Computed values

| Formula | Method | Remark | Result |
|---|---|---|---|
| CH3CHCH2* → CH2CHCH2* + H* on Mo(110) | RPBE//rev-vdW-DF2 | - | activation energy from the adsorbed reactant 0.44 eV; ETS relative to the gas-phase reactant -0.28 eV |
| the reaction CH2C(C)CO* → CH2CC* + CO* on Ru(10-15) | r2SCAN+rVV10//rev-vdW-DF2 | the same calculation in rev-vdW-DF2 missed its lab check | activation energy from the adsorbed reactant 0.30 eV |